Simulation summary

Crystal	Symmetry	System	Theory	Remark	ΔE_f [eV per atom]
Cd2Sn2S3Se	Pm	-	rev-vdW-DF2	doubtful: it includes the strain energy of another functional's geometry	-0.55
Bi2Sr2MgCu2O8	I4/mmm	-	PBE+D3(BJ)	-	-1.64
Fe2CoCu	I4/mmm	-	BLYP	doubtful: it includes the strain energy of another functional's geometry	0.12
AgAuI2	P3m1, trigonal	-	r2SCAN+D4	doubtful: it includes the strain energy of another functional's geometry	-0.26
AgAuHgSiTe4	I-4, tetragonal	-	LDA	-	-0.03
Zn6Te5O	P31m	-	r2SCAN	-	-0.65
ordered AlP0.375As0.625	Cm, monoclinic	ordered Cm structure with 33% unlike-atom pairs	PET-MAD-S 1.6 (machine-learned potential)	-	-0.66
zinc silicon nitride	P3m1, trigonal	-	PET-OMat-S (machine-learned potential)	-	-0.52
TiNbW2S4Se4	P-6m2, hexagonal	-	MACE-MPA-0 (machine-learned potential)	doubtful: it includes the strain energy of another functional's geometry	-0.78
ordered Hf0.5Ti0.5Si	P2_1/m, monoclinic	-	PBEsol	doubtful: it includes the strain energy of another functional's geometry	-0.85
Pb6SnSe7	R-3, rhombohedral	-	PBE	doubtful: it includes the strain energy of another functional's geometry	-0.53
Li2LuCl5	I4/m	-	LDA	-	-2.18
2H delafossite copper gallium oxide	-	-	PBE+D3(BJ)	-	-1.34
Fe3Cu4In	Pmmm, orthorhombic	-	PBEsol	-	0.16
ordered Si2.5Ge0.5Sb4	Pm, monoclinic	-	LDA	doubtful: it includes the strain energy of another functional's geometry	0.43
Ge3Bi2Se3Te3	C2/m, monoclinic	-	SevenNet-l3i5 (machine-learned potential)	-	-0.16